Computed values

| formula | case | functional | remark | reaction energy ΔE for taking up the ligand [eV] |
|---|---|---|---|---|
| sixfold-coordinated site on the α-AlF3 (01-12) surface | reaction Al* + F* + SiI4(g) → AlI* + SiFI3(g) at a top Al atom (originally bonded to 6 F), cell area 1.92 nm² | RPBE//r2SCAN+rVV10 | not checked against measurements | 0.17 |